{"formula": "Sr2ZnSeO6", "sg": "Fm-3m", "xc": "GGA-PBEsol", "bulk modulus [GPa]": 144}
{"formula": "Al3PSb2", "sg": "P3m1", "case": "at 1.5 GPa", "xc": "r2SCAN0", "computed smallest direct gap [eV]": 1.976}
{"formula": "ScAuGaAl4", "sg": "P4/mmm", "xc": "HSE", "remark": "without LO-TO splitting", "top optical phonon [cm-1]": 325}
{"formula": "GeSiO4", "sg": "Cmmm", "xc": "PET-OMAD-S (machine-learned potential)", "bulk modulus [GPa]": 258}
{"formula": "Li2NaInCl6", "sg": "R3", "case": "-1.6% biaxial strain in the (10-10) plane", "xc": "r²SCAN", "energy relative to the unstrained cell [meV/atom]": 1.785, "mean in-plane stress, positive in tension [GPa]": -0.821}
{"formula": "Al3P2Sb", "sg": "I-4m2", "case": "+1% biaxial strain in the (001) plane", "xc": "r²SCAN", "strain normal to the (001) plane [%]": -0.997}
{"formula": "CoNiCu4", "sg": "P4/mmm", "xc": "HSE", "remark": "doubtful", "volume [Å³/atom]": 11.9}
{"formula": "Ca2CdZn3Te6", "sg": "P3m1", "xc": "r²SCAN", "remark": "without LO-TO splitting", "top optical phonon [cm-1]": 243}
{"formula": "K2SnTaO6", "sg": "Fm-3m", "xc": "MS2", "energy of formation [eV/atom]": -2.16}
{"formula": "TiNb2", "sg": "Cmcm", "xc": "r²SCAN", "lattice constant a [Å]": 3.342, "lattice constant b [Å]": 13.09, "lattice constant c [Å]": 4.841, "density [g/cm³]": 7.327, "mean distance to the nearest neighbour [Å]": 2.712}
{"formula": "AlB2-type HfB2", "sg": "P6/mmm", "xc": "optB88-vdW", "computed band gap [eV]": 0.00, "measured": "band gap = 0 eV (a metal, no gap)"}
{"formula": "OsCuAl", "sg": "P4/nmm", "xc": "GGA-PBEsol", "elastic constant C33 [GPa]": 215.0, "elastic constant C44 [GPa]": 131.7, "Poisson's ratio (Hill average)": 0.281, "longitudinal speed of sound in a polycrystal [km/s]": 5.337, "transverse speed of sound in a polycrystal [km/s]": 2.945, "elastic Debye temperature [K]": 415.0}
{"formula": "Er2Ni2Sn", "sg": "Immm", "case": "on the lattice of Y2Ni2Sn", "xc": "HSE", "net moment [μB/atom]": 1.20}
{"formula": "Ba4O3", "sg": "P-43m", "xc": "mBEEF", "hole mass (harmonic mean over directions) [m_e]": 0.570}
{"formula": "silicon arsenide", "sg": "I4mm", "xc": "GAM", "lowest optical phonon at the zone centre (negative if imaginary) [cm⁻¹]": 233.8}
{"formula": "LuPt", "sg": "Cmcm", "xc": "r2SCAN+rVV10", "density of states within about 0.2 eV of the Fermi level [states/eV per atom]": 0.601, "mean Fermi velocity [10⁵ m/s]": 5.294}